Calculated properties

Formula	Theory	Remark	Reaction energy (each species adsorbed separately) [eV]
reaction RuF₅* + Al* → RuF₄* + AlF* on the Ru(0001) surface	rev-vdW-DF2	this method puts whole depositions too far uphill	-1.99